| Compound | Space group | Case | Functional | Result |
|---|---|---|---|---|
| ReBaSbO7 | #148 | - | r2SCAN meta-GGA | formation energy from the elements -2.10 eV per atom |
| SiNF | #29 | - | r2SCAN meta-GGA | net magnetic moment μ 0.00 Bohr magnetons per atom |
| Cu2NiLa2 | #63 | - | r2SCAN meta-GGA | crystallographic density D_x 7.10 g/cm³; decomposition energy (negative if stable) 15 meV/atom; cohesive energy per atom 4.27 eV per atom; D(E_F) 0.77 per eV per atom |
| Co8OsO4(SO4)7 | Pm | - | r2SCAN+U | crystallographic density D_x 4.23 g/cm³; decomposition energy (negative if stable) 94 meV/atom |
| Mg8Rh3IrCu12 | R-3m | - | r2SCAN meta-GGA | cell volume per atom 14.4 Å^3/atom |
| Pt9Rh7Ta4 | #123 | (001) surface plane | r2SCAN meta-GGA | specific surface energy 1.88 J/m2 |
| RuAsSe | #14 | - | r2SCAN+rVV10 | net magnetic moment μ 0.00 Bohr magnetons per atom |
| Sn13AcLaBa13O42 | #1 | - | B3LYP | formation energy from the elements -2.36 eV per atom |
| Al2RuMn | #225 | - | r2SCAN meta-GGA | G-modulus 51 GPa; Young's modulus 137 GPa |
| VNb3O10 | #14 | - | r2SCAN meta-GGA | formation energy from the elements -2.77 eV per atom |
| AlRe2Mo | #225 | - | r2SCAN meta-GGA | formation energy from the elements -0.12 eV per atom |
| ZrLuBa2HO5 | #8 | - | r2SCAN+U, at the ground state's structure | estimated energy of the trivalent cerium 5d state below the bottom of the conduction band 0.45 eV |